Task: estimate the MACE-MPA-0 (machine-learned potential) result for CoPd2Ni (Cm) (remark: without LO-TO splitting).
Answer: highest zone-center phonon 230 cm-1

Task: estimate the DFT (LDA) result for ordered Sc1.5In0.5BN3 (#5).
Answer: formation energy -1.09 eV/atom